Calculated properties

At the r2SCAN level, LaCo4 in I4/mmm shows a per-atom electron population of the occupied La(5d) states of 2.5, a lanthanum 5d band centre (filled states only, Fermi level at zero) of -2.57 eV, a per-atom electron population of the occupied La(4f) states of 0.2, a lanthanum 4f band centre (filled states only, Fermi level at zero) of -1.86 eV, a per-atom electron population of the occupied Co(3d) states of 7.7 and a cobalt 3d band centre (filled states only, Fermi level at zero) of -2.80 eV. At the r2SCAN+U level, CsSr2UO5 in Immm shows a per-atom electron population of the occupied O(2p) states of 5.0 and a barycentre of the filled part of the O 2p band referenced to the valence band edge E_v of -2.72 eV. At the r2SCAN level, Y2IrGa in P4/mmm shows a per-atom electron population of the occupied Y(4d) states of 2.1, an yttrium 4d band centre (filled states only, Fermi level at zero) of -2.50 eV, a per-atom electron population of the occupied Ir(5d) states of 8.1, an iridium 5d band centre (filled states only, Fermi level at zero) of -2.42 eV, a per-atom electron population of the occupied Ga(4s) states of 1.2 and a gallium 4s band centre (filled states only, Fermi level at zero) of -6.62 eV. According to r2SCAN+U, La4Ni3O10 in I4/mmm has a per-atom electron population of the occupied La(5d) states of 1.1, a lanthanum 5d band centre (filled states only, Fermi level at zero) of -3.61 eV, a per-atom electron population of the occupied La(4f) states of 0.2, a lanthanum 4f band centre (filled states only, Fermi level at zero) of -2.70 eV, a per-atom electron population of the occupied Ni(3d) states of 8.1 and a nickel 3d band centre (filled states only, Fermi level at zero) of -3.92 eV. According to r2SCAN+rVV10, Tl5PaS4 in C2/m has a per-atom electron population of the occupied Tl(6s) states of 1.7, a thallium 6s band centre (filled states only, Fermi level at zero) of -6.09 eV, a per-atom electron population of the occupied Tl(6p) states of 1.1, a per-atom electron population of the occupied Pa(6d) states of 2.3, a per-atom electron population of the occupied Pa(5f) states of 1.8 and a protactinium 5f band centre (filled states only, Fermi level at zero) of -1.59 eV. At the r2SCAN+rVV10 level, Tl2AcSbS4 in Imma shows a per-atom electron population of the occupied Sb(5s) states of 1.9, a barycentre of the filled part of the Sb 5s band referenced to the valence band edge E_v of -8.04 eV, a per-atom electron population of the occupied Sb(5p) states of 2.2, a per-atom electron population of the occupied S(3p) states of 4.6 and a barycentre of the filled part of the S 3p band referenced to the valence band edge E_v of -2.40 eV. According to r2SCAN, potassium tetrafluoroaluminate (KAlF4) in P21/m has a per-atom electron population of the occupied K(3p) states of 6.0, a barycentre of the filled part of the K 3p band referenced to the valence band edge E_v of -9.00 eV, a per-atom electron population of the occupied Al(3p) states of 0.5, a barycentre of the filled part of the Al 3p band referenced to the valence band edge E_v of -3.33 eV, a per-atom electron population of the occupied F(2p) states of 5.7 and a barycentre of the filled part of the F 2p band referenced to the valence band edge E_v of -1.62 eV. At the r2SCAN level, SLAO (SrLaAlO4) in I4mm shows a per-atom electron population of the occupied O(2p) states of 5.1 and a barycentre of the filled part of the O 2p band referenced to the valence band edge E_v of -1.74 eV.